First-principles data

Formula  Symmetry  Functional  Result
MoZr4C5  R-3m, No. 166  DFT-r2SCAN  permittivity at 633 nm (ε1) 3.3; permittivity at 633 nm (ε2) 13
beta-lanthanum scandium borate  R32, No. 155  DFT-r2SCAN  field gradient Vzz (La) -7.43 ×10²¹ V/m²; field gradient's asymmetry (La) 0.00; quadrupole coupling size (La) 37.0 MHz; highest NQR line (La) 7.93 MHz; field gradient Vzz (Sc) -1.64 ×10²¹ V/m²; field gradient's asymmetry (Sc) 0.20